Within RPBE, Ti2AlN [P63/mmc] (MAX-phase structure, in tension along [0001], other stresses relaxed) is found to have a σ_true (tension, ε = 1%) of 2.33 GPa, a σ_true (tension, ε = 2.5%) of 5.74 GPa, a σ_true (tension, ε = 5%) of 11.1 GPa, a σ_true (tension, ε = 7.5%) of 15.9 GPa, a σ_true (tension, ε = 10%) of 19.7 GPa and a σ_true (tension, ε = 12.5%) of 22.9 GPa.
S substituting for N adjacent to an Al monovacancy (S_N–V_Al) in 2H-AlN (charge 0, spin 1, about Cs symmetry, nucleus: Al with 4 N at 1.88 to 1.89 Å, 1.89 Å from the atom with the most spin, mean of 2 alike) was studied in HSE06 (remark: the isotropic part lacks core polarization), where its aluminum-27 A-tensor principal value closest to zero equals -11.6 MHz, its intermediate-magnitude principal value of the ²⁷Al hyperfine tensor equals -13.3 MHz and its largest-magnitude principal component of A(²⁷Al) equals -13.6 MHz.
An added C atom (bonded to 3 H at 1.08 to 1.09 Å and 1 Si at 1.86 Å; 0.3 Å into the amorphous SiO2 from the Si0.75Ge0.25/SiO2 interface at the channel's upper face) at a Si dangling bond (backed by one Ge, one O and one Si) with added CH3 (charge 0; 0.2 Å into the amorphous SiO2 from the Si0.75Ge0.25/SiO2 interface at the channel's upper face) in a stack of HfO2/SiO2 on strained Si0.75Ge0.25(001) with the in-plane lattice constant of Si was studied in r²SCAN ΔSCF on HSE06 geometries (remark: atoms' shifts narrowly missed their lab check; one small model of the interface; the alloy is an ordered stand-in), where its C 1s BE referenced to the Si0.75Ge0.25 VBM (calibrated to a single experimental peak) equals 283.52 eV.
Within HSE06, substitutional N adjacent to O at an interstitial site (N_Si–O_i) in diamond cubic Si [Fd-3m, no. 227] (overall spin moment 1 μB when the defect charge is 0, 0 μB when it is -1) (remark: such energies were too low in their lab check) is found to have an E_opt (vertical), electron photoionization to the conduction band from charge -1 of 0.47 eV and a vertical optical emission energy, defect to valence band, charge -1 before capture of 0.67 eV.
A Zn atom (bonded to 4 O; to 5 O without the defect; 3.16 Å from the defect) at an O vacancy holding one H (charge -1; as H on metal; the missing O was bonded to 4 In; nearest metals In at 2.0 Å, In at 2.2 Å, In at 2.3 Å, In at 2.4 Å and Zn at 3.3 Å) in amorphous In-Zn-O with In:Zn = 5:1 was studied in HSE06 on r²SCAN geometries (remark: such values missed their lab check; a learned potential made the glass; it may ionize in a larger cell; metals trap two of the electrons, and in HSE06 such forms are almost never as stable as charge +1), where its QCC C_Q for Zn-67 equals 42.5 MHz.
The band of the skeletal bend at CH bonded to two C and Ru (mixed with the antisymmetric Ru-C stretch of CH bonded to two C and Ru; 2 modes per cell) at the reacting site after the step O-H* + RuCp2 → O-Ru(C5H5)* + CpH on hydroxylated (-111) face of monoclinic-phase HfO2 with singly coordinated OH at 2.3 nm⁻² and bridging OH at 2.3 nm⁻² (supercell cross-section 1.3 nm²) was studied in r²SCAN+rVV10 (remark: not checked against measurements; the product may have lower forms), where its IIR per cell (E ⊥ surface) equals 16 km/mol.
A Ga atom (bonded to 5 O; 3.78 Å from the defect) at interstitial H (charge -1; as a hydroxyl; nearest metals Ga at 2.5 Å, In at 2.6 Å, In at 2.7 Å, In at 3.0 Å and In at 3.2 Å) in amorphous In-Ga-Zn-O (In:Ga:Zn = 2:3:1) was studied in LAK on r²SCAN geometries (remark: such values missed their lab check; a learned potential made the glass; it may ionize in a larger cell; metals trap two of the electrons, and in HSE06 such forms are almost never as stable as charge +1; the sign means little, as η is near 1), where its ⁷¹Ga QCC (C_Q) equals -6.5 MHz.
Within r²SCAN on r²SCAN+rVV10 geometries, a surface Ru atom (bonded to 9 Ru, and to Cl of the adsorbate; level with the adsorbate-free surface's top heavy atom; one of 5 alike) beside the adsorbed product of the step SiCl4 → SiCl3* + Cl* on bare (0001)-oriented ruthenium surface (surface coverage 0.99 nm⁻²) (remark: the product may have lower forms) is found to have a Q_Bader of Ru (ground state) of 0.08 e, a Q_Bader of Ru (final state, incl. core-hole charge) of -0.20 e and a spread of initial-state Ru 3d5/2 binding-energy shifts over like sites (maximum minus minimum) of 0.05 eV.
The reaction GeH3Cl(g) → GeH3* + Cl* (dissociative adsorption; GeH3 goes to the Ge rest atom and Cl to the Ge adatom) at an adatom and the nearest rest atom (bare Ge and bare Ge) on clean Ge(111)-2×2 with adatoms (1.66 nm² cell) was studied in r²SCAN+rVV10 (remark: not checked against measurements), where its E_ads before reaction (negative = bound) equals -0.38 eV and its reaction energy from separated reactants to product equals -1.43 eV.
Within r2SCAN, an O atom (bonded to 1 In and 3 Zn; 3.19 Å from the defect) at interstitial H (charge -1; as H on metal; nearest metals Zn at 1.6 Å, In at 2.0 Å, In at 3.3 Å, In at 3.3 Å and Zn at 3.4 Å) in amorphous In-Ga-Zn oxide (In:Ga:Zn = 5:1:6) (remark: such values missed their lab check; a learned potential made the glass; usually not the lowest form at this charge; the sign means little, as η is near 1) is found to have a C_Q (e²qQ/h) of ¹⁷O of -1.83 MHz and an EFG asymmetry parameter η of 0.98.
Within HSE06 on r²SCAN geometries, an In atom (bonded to 6 O; 2.68 Å from the defect) at interstitial H (charge -1; as a hydroxyl; nearest metals In at 2.6 Å, In at 2.6 Å, In at 2.7 Å, In at 2.7 Å and In at 3.1 Å) in amorphous In-Ga-O with In:Ga = 3:1 (remark: such values missed their lab check, which had only other elements; a learned potential made the glass; metals trap two of the electrons, and in HSE06 such forms are almost never as stable as charge +1; includes a lasting rearrangement of the glass) is found to have a ¹¹⁵In quadrupolar coupling constant C_Q of 223 MHz.
Within r²SCAN on r²SCAN+rVV10 geometries, the reaction In-O + H2 → In-H + H-O of one molecule with one In-O bond in In2O3 with an amorphous structure (on average for 3 bonds taken as representative) (remark: barely checked against measurements; a learned potential made the glass; probably about 0.2 eV too low, to judge by coupled cluster on molecules; the search is unsure in glasses with a metal; reducing the cations instead may be far more favourable) is found to have a TS energy (relative to the isolated molecule and bare glass) of 1.88 eV.